Calculated properties

Calculations on Cl interstitial in amorphous InGaZnO4 (cooling rate 3 K/ps) (charge -1, as a chloride ion, with Cl bonded to Ga at 2.47 Å, In at 2.55 Å, Zn at 2.75 Å) with r²SCAN (remark: a learned potential made the glass) yield a highest harmonic vibrational frequency of the defect atoms (host fixed) of 261 cm⁻¹ and a Bader charge of that Cl of -0.67 e.

With r²SCAN+rVV10//rev-vdW-DF2, we obtain for the splitting of Mo(CO)2* into Mo(CO)* and CO* on the Mo3Si(110) surface with silicon as the outermost layer (remark: the same calculation in rev-vdW-DF2 missed its lab check; no saddle, as the path falls straight to the products) a proposed-path barrier height above the adsorbed initial state of 0.45 eV.

Calculations on O⁺ elimination from NbOCl3⁺ in vacuum to yield NbCl3 with ωB97M-V//ωB97X-D3(BJ) (remark: not checked against measurements) yield a 0 K dissociation energy of 9.44 eV.

With r²SCAN, we obtain for an O vacancy near the interface of HfO2 on Si(001) (5.2 Å into the amorphous HfO2 from interface 2, the lower (001) face of Si against HfO2, at a site bonded to 3 Hf) (remark: one site in one model; one charge is only metastable; the glass itself may hold the carrier; the defect moves or rebonds away from this site; a nearby site is lower; a lower structure may be missing; the same calculation in HSE06 missed its lab check) an energy of the +2/+1 charge transition level above the valence-band maximum of silicon of 1.46 eV and an energy of the +2/0 charge transition level above the valence-band maximum of silicon of 1.20 eV.